{"compound": "orthorhombic Nb2CN", "space_group": "Amm2, #38", "method": "DFT (PBEsol)", "computed band gap [eV]": 0.00}
{"compound": "monoclinic Ga3Al2PSb3As", "space_group": "Cm, #8", "method": "DFT (PBE)", "energy of mixing from Ga3Al2PAs4 and Ga3Al2PSb4 in the Cm structure [meV/atom]": 2.860}